Calculated properties

[rSCAN] GaO6Sr2V [#225]: average electron effective mass = 1.66 m₀